Simulation summary

[DFT-r2SCAN] amorphous 1:1:4 indium-gallium-zinc oxide, Ga atom (neighbours O at 1.83, 1.83 and 1.87 Å; nearest metal Zn at 2.88 Å; 1.66 Å from the defect) with the most spin in its sphere at an O vacancy (charge +1; the missing O was bonded to 1 Ga and 2 Zn; nearest metals Ga at 1.7 Å, Zn at 1.9 Å, Zn at 2.8 Å, Ga at 3.3 Å and Zn at 3.4 Å) (remark: a learned potential made the glass; this form is never the stable one in HSE06): local s spin magnetization inside the PAW sphere = 0.066 electrons, spin-up minus spin-down p occupancy of the atom's PAW sphere = 0.093 electrons, local d spin magnetization in the PAW sphere = 0.010 electrons
[rev-vdW-DF2] cyclo[CH2CH2CH2CH2CH2] on Si-terminated tetragonal MoSi2(112): ΔZPVE on adsorption = 0 eV, q_ads (Bader) = -0.05 e, ΔΦ (after minus before adsorption) at one adsorbate per 1.24 nm² = -0.12 eV, highest-frequency harmonic mode of the adsorbate = 2995 cm^-1
[optB88-vdW//rev-vdW-DF2] CNH2* dissociation into NH2* and C* on Co(0001) (remark: the same calculation in rev-vdW-DF2 missed its lab check): barrier height from the adsorbed reactant to the transition state = 1.62 eV
[DFT-HSE06] O interstitial in amorphous In-Ga-Zn-O (In:Ga:Zn = 4:2:3), at a site where it rests at charge 0 as a peroxide ion, with O bonded to Ga at 1.96 Å, Zn at 2.07 Å, and O bonded to Zn at 2.19 Å, In at 2.29 Å, In at 2.37 Å (remark: a learned potential made the glass; not checked against measurements, and a related check on crystals missed; a single hole may be bound too weakly; one site in one model): (−/0) charge transition level below the CBM = -0.24 eV, (2−/−) charge transition level below the CBM = 1.12 eV, (−/0) charge transition level above the VBM = 2.48 eV, (2−/−) charge transition level above the VBM = 1.12 eV
[optB88-vdW//r2SCAN+rVV10] amorphous Al2O3 with 7.2 OH per nm², MoO2Cl2 adsorbed on a full inhibitor layer of bis(dimethylamino)dimethylsilane (bound by SiMe2(NMe2)2 + H* → SiC4H12N* + C2H7N; 1.8 per nm²), 1.11 nm² cell (remark: not checked against measurements; includes a rearrangement of the surface; one patch of a glass that a learned potential made; the slab has a lower form): non-dissociative adsorption energy (negative if bound) = -1.45 eV
[CCSD(T)-corrected RPA+rSE//r2SCAN+rVV10] NH3 adsorbed on the α-cristobalite SiO2 (101) surface with 2.4 OSiMe3 nm⁻² and 2.4 OH nm⁻², coverage 0.61 per nm², intact (remark: not checked against measurements; one of several forms of this termination): ΔE_ads (negative means binding) = -0.68 eV
[rev-vdW-DF2] Ir(CH2CHCH2)(CO)2 adsorbed on Al/Ir-terminated IrAl(110): smallest bond length between Ir of the adsorbate and Al of the surface = 2.45 Å, minimum Ir-Ir bond length between adsorbate and surface = 2.81 Å, smallest bond length between C of the adsorbate and Ir of the surface = 1.97 Å, longest Ir-C bond length in the adsorbate = 2.18 Å, adsorbate C–C bond length = 1.42 Å, r(C–O) within the adsorbate = 1.19 Å
[transition-state theory on HSE06-D3(BJ)//r2SCAN+rVV10] amorphous WO3 with 4.1 × 10¹⁴ OH/cm² (model of W native oxide), reaction [C4H12NSi]H* + MoO2Cl2 → [C4H12NSi]MoO2Cl* + HCl at a full inhibitor layer of bis(dimethylamino)dimethylsilane (bound by SiMe2(NMe2)2 + 2 H* → SiC4H13N* + C2H7N; 2.0 per nm²), 1.46 nm² cell, gas at 10 Pa (remark: not checked against measurements; a product has no bond to the surface, and might desorb; one patch of a glass that a learned potential made; other bonds change too; the reference layer relaxed to a lower form; with estimated vibrations): Arrhenius-form activation energy for release of the gaseous product from the surface at 400 °C = 0.34 eV, common logarithm of k_des in s⁻¹ for the volatile product at 400 °C = 12.9
[PBE0-D3(BJ)//ωB97X-D3(BJ)] the gas-phase dissociative ionization e⁻ + InF(OH) → In(OH)⁺ + F + 2 e⁻ (remark: not checked against measurements): 0 K thermochemical limit for the reaction = 11.79 eV
[r2SCAN+rVV10] shorted metal/Al0.86Sc0.14N/metal structure ((0001)-oriented wurtzite film, Ru(0001) electrodes), 8 cation planes thick, ordered alloy with zigzag chains of the rarer cation, hcp Ru strained to fit the film, abrupt single-domain model, at the interface that the polarization points away from (remark: not checked against measurements): d(outermost film cations–first electrode plane) = 2.57 Å, rumpling of the electrode's first atomic plane = 0.13 Å, electrode Bader charge (half nearest the interface) = 2.57 e/nm², average net charge on the film's outermost nitrogen atoms from Bader analysis = -2.01 e, maximum height of the film's N atoms above its outermost cation plane = 0.79 Å
[rev-vdW-DF2] reaction Ru(CH2CHCHCH2)(PhEt)* → Ru(CH2CHCHCH)(PhEt)* + H* on Ru(0001) precovered with 1.3 PhEt per nm², 1.59 nm² cell, PhEt: ethylbenzene: r(C···H) of the scissile bond in the transition structure = 1.49 Å, imaginary frequency of the transition state (magnitude, rigid slab) = 753 cm^-1, net QTAIM charge on the adsorbate in the transition state = -0.87 e, E_ZPE(TS) − E_ZPE(IS) = -0.24 eV
[ωB97M-V/SMD//B3LYP-D4 with no outer waters] anation of [Fe(H2O)6]³⁺ by C6H5O⁻ in aqueous medium to yield [Fe(C6H5O)(H2O)5]²⁺ and H2O, ligand, in any protonation state: phenolate (remark: this method missed its lab check; the method's mean absolute error on like measurements is 8.1 log units; a ligand is largely a radical, so the oxidation state is only formal): log₁₀ K_bind (25 °C) = 22.5, standard Gibbs energy of reaction (Δ_rG°) at 25 °C = -128.5 kJ mol⁻¹
[r2SCAN+rVV10] amorphous BN with sp² bonding, one N2 molecule, at one cell's bottleneck, in a ring of 5 B and 5 N atoms, centred 1.93 Å from the nearest atom of the undisturbed glass, closest contact N to B 1.95 Å (remark: not checked against measurements; the glass is a bond-switching model; for the intact gas, which may also react with the glass): activation energy for permeation, from the gas phase to the top of the easiest path through the glass = 5.51 eV, migration barrier from the lowest-energy site to the highest saddle point on the most favorable path through the glass = 5.92 eV, zero-point contribution to the permeation barrier = 0.09 eV
[scalar-relativistic MP2] isolated neutral Ti–W diatomic system, lowest electronic state found, relative to the separate atoms (remark: not checked against measurements): pair potential V(r) at r = 0.4 Å = 4152.0 eV, pair potential V(r) at r = 0.45 Å = 2891.7 eV, pair potential V(r) at r = 0.5 Å = 2066.0 eV, pair potential V(r) at r = 0.6 Å = 1123.9 eV, pair potential V(r) at r = 0.7 Å = 634.5 eV, pair potential V(r) at r = 0.8 Å = 359.8 eV
[harmonic transition-state theory on r2SCAN+rVV10//rev-vdW-DF2] reaction Al(dmap)(CH3)2* → Al(CH3)2* + dmap* on Al/Ni-terminated NiAl(110), dmap: 1-dimethylamino-2-propoxide (remark: the same calculation in rev-vdW-DF2 missed its lab check on barriers; DFT didn't follow the whole path): decadic logarithm of the forward rate coefficient in s⁻¹ at 200 °C = 0.9, decadic logarithm of the forward rate coefficient in s⁻¹ at 300 °C = 3.2, decadic logarithm of the forward rate coefficient in s⁻¹ at 400 °C = 4.8, base-10 logarithm of the per-site reverse rate constant in s⁻¹ at 300 °C and unit coverages = 4.4, log10 of the reactive sticking probability at 300 °C = -2.2
[r2SCAN+rVV10] unsupported (100) nanosheet comprising 8 cationic layers of t-Hf0.5Zr0.5O2 (P42/nmc), indexed on a 3.6 × 3.6 × 5.2 Å cell, Hf and Zr in alternate planes, at -3% biaxial strain, bare (remark: not checked against measurements; the film left that phase as it relaxed, and what it became depends on the search): out-of-plane distance between metal-ion layers 7 and 8, numbered from the termination with the higher vacuum level = 1.660 Å
[B2GP-PLYP-D3(BJ)//ωB97X-D3(BJ)] gaseous Co(allyl), name: (allyl)cobalt (remark: not checked against measurements): vertical ionization energy = 6.80 eV, adiabatic ionization potential = 6.71 eV, EA_vert = 0.31 eV
[DFT-HSE06] monoclinic HfO2, O_i center, charge -1, spin 1/2, about C1 symmetry, nucleus: O with 2 O at 2.03 to 2.30 Å and 3 Hf at 2.10 to 2.35 Å, part of the defect and with the most spin (remark: this charge is never the stable one): isotropic hyperfine interaction with the oxygen-17 nucleus = -55.6 MHz, anisotropic part b of the ¹⁷O hyperfine interaction (A∥ = a_iso + 2b) = -97.7 MHz, e²qQ/h for ¹⁷O = -8.84 MHz, EFG asymmetry parameter η = 0.25, integrated spin magnetization in the atom's Voronoi volume = 0.601 electrons, integrated s spin density inside the atomic PAW sphere = 0.011 electrons
[LAK on r2SCAN geometries] amorphous In-Ga-Zn oxide (In:Ga:Zn = 4:1:1), O atom (bonded to 3 In and 1 Zn at 1.99 to 2.28 Å), defect-free, quenched sample 3 (remark: such values missed their lab check; a learned potential made the glass): ¹⁷O NMR quadrupolar coupling parameter C_Q = -0.92 MHz
[r2SCAN+rVV10] amorphous Ta2O5 with 4.7 OH per nm², reaction O-[C4H12NSi]* + HfCl4 → O-HfCl3* + [C4H12NSi]Cl at a full inhibitor layer of bis(dimethylamino)dimethylsilane (bound by SiMe2(NMe2)2 + H* → SiC4H12N* + C2H7N; 3.1 per nm²), 1.27 nm² cell (remark: one patch of a glass that a learned potential made; the slab has a lower form): TS bond length of the reacting Si–Cl pair = 2.18 Å, TS bond length of the reacting Hf–O pair = 2.09 Å, TS bond length of the reacting Si–O pair = 1.94 Å, TS bond length of the reacting Hf–Cl pair = 2.63 Å
[LAK on r2SCAN geometries] B-doped ZnO (P63mc, 6.25% of Zn sites substituted, 2.6×10²¹ cm⁻³), periodic array of neutral dopants, at the undoped r2SCAN lattice, no spin-orbit coupling (remark: not checked against measurements): ΔE_VBM (doped minus undoped, host cores aligned) = -0.065 eV, valence-band-edge spectral weight after doping = 71 %, B-projected weight of the valence-band edge = 0.0 %, doping-induced conduction band edge shift (aligned at the host cores) = -0.273 eV, unfolded weight at the conduction band edge E_c = 90 %, B-projected weight of the conduction-band edge = 2.7 %
[HSE06 on r2SCAN geometries] amorphous 1:1:2 indium-gallium-zinc oxide, O atom (bonded to 1 In, 1 Ga and 2 Zn; to 2 In and 2 Zn without the defect; 2.46 Å from the defect) at interstitial H (charge -1; as H on metal; nearest metals In at 1.8 Å, In at 1.9 Å, Zn at 2.2 Å, Zn at 2.9 Å and Zn at 3.2 Å) (remark: such values missed their lab check; a learned potential made the glass; usually not the lowest form at this charge; includes a lasting rearrangement of the glass): ¹⁷O NMR quadrupolar coupling parameter C_Q = 3.72 MHz
[ωB97M-V//PBE0-D3(BJ)] gaseous Sn(hmds)2, hmds: bis(trimethylsilyl)amido: multiplicity of the most stable spin state = 1
[HSE06 on r2SCAN geometries] low-density a-InGaZnO4 model with ρ = 4.75 g·cm⁻³, O atom (of a hydroxyl; neighbours Zn at 1.90 Å (which has 4 O), In at 2.12 Å (5 O); H at 0.992 Å; 0.99 Å from the defect) at interstitial H (charge -1; as a hydroxyl; nearest metals Zn at 2.5 Å, In at 2.7 Å, In at 2.7 Å, Ga at 2.9 Å and Ga at 3.6 Å) (remark: such values missed their lab check; a learned potential made the glass; it may ionize in a larger cell; metals trap two of the electrons, and in HSE06 such forms are almost never as stable as charge +1): ¹⁷O NMR quadrupolar coupling parameter C_Q = 6.59 MHz, EFG asymmetry parameter η = 0.64